First-principles data

a single Sn adatom at an A step (with a square microfacet) of Ni(111) by RPBE → energy at the lower step edge relative to the terrace -0.657 eV
Al₂SiO₅/GaN(0001) interface with a nearby oxygen vacancy, GaN(0001̄) N-face/amorphous Al₂SiO₅, interface 2, 2.5 Å into the Al₂SiO₅, site with 1 Al + 1 Si nearest neighbours by DFT (r2SCAN) (remark: one site in one model; a nearby site is lower; a lower state of another sort isn't counted; not converged with the cell's size; a lower structure may be missing; the same calculation in HSE06 missed its lab check) → trap energy ET − EV for the +2/0 transition, with respect to the GaN valence band 1.63 eV
Al(N(CH3)2)2(EtCp) adsorbed on Al-terminated Ni2Al3(10-11) by detailed balance with unit sticking on RPBE//rev-vdW-DF2 (remark: the same calculation in rev-vdW-DF2 missed its lab check on binding energies; an adsorbate's ring lies on the surface, and has nearly left its metal) → log10 k_des(200 °C) in s⁻¹ 9.6, log10 k_des(300 °C) in s⁻¹ 11.8, log10 k_des(400 °C) in s⁻¹ 13.3
CoI_ads → Co_ads + I_ads on the (0001) surface of cobalt by harmonic transition-state theory on r2SCAN+rVV10//rev-vdW-DF2 (remark: the same calculation in rev-vdW-DF2 missed its lab check on barriers) → log10(kf/s⁻¹) at 200 °C 10.6, log10(kf/s⁻¹) at 300 °C 10.9, log10(kf/s⁻¹) at 400 °C 11.1, log₁₀(k_−1/s⁻¹), reverse step, per site with θ = 1 for each reacting adsorbate, T = 300 °C 10.1
magnesium oxide MgO, scandium–titanium defect pair (Sc_Mg–Ti_Mg), charge 0, spin 3/2, about C2v symmetry, nucleus: O with 5 Mg at 2.07 to 2.11 Å and 1 Ti at 2.23 Å, 2.23 Å from the atom with the most spin, mean of 2 alike by r2SCAN on HSE06 geometries (remark: in a test radical the isotropic part was over 25% off the all-electron value) → isotropic hyperfine parameter a for ¹⁷O -0.74 MHz, anisotropic ¹⁷O hyperfine coupling constant b (A∥ = a + 2b) 0.55 MHz
amorphous mixed oxide of indium, gallium and zinc in the atomic proportions 10:1:1, O atom (bonded to 4 In; 3.48 Å from the defect) at an O vacancy holding one H (charge +1; as H on metal; the missing O was bonded to 2 In and 1 Ga; nearest metals In at 1.8 Å, In at 2.2 Å, Ga at 2.8 Å, In at 3.2 Å and In at 3.6 Å) by DFT (r2SCAN) (remark: not checked against measurements; a learned potential made the glass; without the cell's charged background, about 0.2 eV higher per unit of positive charge; with the core hole its sign may differ) → initial-state ΔBE(O 1s) vs. the O mean in the defect-free film 0.31 eV, defect-induced initial-state shift in the O 1s binding energy of the same atom 0.27 eV
CuAl2 [I4/mcm], randomly placed Ta atoms on Al sites, 6.2 per 100 lattice sites, or 9% of the Al sites by DFT-PBEsol → atomic RMSD from ideal lattice sites 0.14 Å, largest eigenvalue of the strain tensor relative to the volume-matched perfect crystal, in any cell, accurate to within 2 points 1.2 %
antipolar orthorhombic (Pbca) Hf0.5Zr0.5O2 with Y on 12.5% of the cation sites and compensating vacancies on 3.12% of the O sites, clamped to the polar phase's (111) plane at -2% biaxial strain, in its own lowest orientation, one quasi-random Hf14Zr14Y4O62 cell by DFT (r2SCAN) (remark: not checked against measurements) → energy difference from the polar Pca2_1 film, E − E_film(Pca2_1) 7.0 meV per formula unit
monoclinic HfO2 [P21/c], Mg on Hf's site next to Zr on Hf's site, charge -1, spin 1/2, about C1 symmetry, nucleus: Mg with 6 O at 2.02 to 2.24 Å, part of the defect, 2.17 Å from the atom with the most spin by r2SCAN on HSE06 geometries (remark: this charge is never the stable one; the isotropic part lacks core polarization) → isotropic hyperfine constant a(²⁵Mg) 1.96 MHz, axial component b of the ²⁵Mg hyperfine tensor (A∥ = A_iso + 2b) -0.19 MHz
reaction Pt(CH3)3Cp(g) + 8 H2O(g) → Pt(s) + 8 CO(g) + 15 H2(g) by optB88-vdW//rev-vdW-DF2 (remark: this method missed its lab check, putting depositions too far uphill) → ZPE-uncorrected reaction energy (electronic energies only) 11.75 eV, reaction free energy ΔG(T = 200 °C, pi = 1 bar for each gas) 0.22 eV, reaction free energy ΔG(T = 300 °C, pi = 1 bar for each gas) -1.54 eV, reaction free energy ΔG(T = 400 °C, pi = 1 bar for each gas) -3.33 eV
WC [P-6m2], WC-type structure, in uniaxial strain normal to (0001), lateral lattice held by DFT (r2SCAN) (remark: past the first instability in r2SCAN) → true tensile stress at 33% strain 109.5 GPa
intergranular diffusion of Ti along the Σ9 (114)[11̄0] symmetric tilt boundary in bcc Mo by RPBE (remark: the same calculation in r2SCAN missed its lab check) → energy of substitutional Ti above the most favourable Ti configuration there 0.00 eV, excess energy of the Ti_Mo–V_Mo defect complex over the most favorable Ti state there 1.45 eV, relative energy of the Ti interstitial or interstitialcy, referenced to the most stable Ti state there 1.30 eV
H* on Al/Ir-terminated IrAl(110) bearing 15.6 Al* per nm², supercell area of 1.02 nm² by RPBE//rev-vdW-DF2 (remark: the same calculation in rev-vdW-DF2 missed its lab check on clean surfaces) → formation energy w.r.t. H₂ gas -0.02 eV, E_ads − E_ads(clean surface), positive if weaker 0.49 eV
single Ti impurity in OSG (SiCOH) with a CH3/Si ratio of 1, charge state +1, averaged over cells by DFT (r2SCAN) (remark: not checked against measurements; the glass is a bond-switching model; a saddle is unconfirmed; an electronic state is unsure; a lower path may be missing) → energy barrier to migrate 10 Å from the most stable site 1.95 eV
monoclinic ZrO₂, osmium substitutional on zirconium, charge -3, spin 1/2, about C1 symmetry, nucleus: O with 1 Os at 2.08 Å and 3 Zr at 2.11 to 2.23 Å, 2.08 Å from the atom with the most spin by hybrid DFT (HSE06) (remark: this charge is never the stable one) → isotropic hyperfine parameter a for ¹⁷O 0.21 MHz, anisotropic ¹⁷O hyperfine coupling constant b (A∥ = a + 2b) -3.02 MHz, ¹⁷O NQCC -3.11 MHz, asymmetry of the EFG tensor 0.49, spin density integrated over the atom's Voronoi cell 0.010 electrons, p-orbital spin population in the atom's PAW sphere 0.004 electrons
the gas-phase protolysis B(CH3)3 + N2H4 → B(CH3)2(NHNH2) + CH4 by ωB97M-V//ωB97X-D3(BJ) → reaction enthalpy ΔHr (298 K) -137.0 kJ mol⁻¹, free enthalpy of reaction ΔrG at 100 °C and 1 bar -128.8 kJ mol⁻¹, free enthalpy of reaction ΔrG at 200 °C and 1 bar -127.1 kJ mol⁻¹, free enthalpy of reaction ΔrG at 300 °C and 1 bar -125.4 kJ mol⁻¹, free enthalpy of reaction ΔrG at 400 °C and 1 bar -123.7 kJ mol⁻¹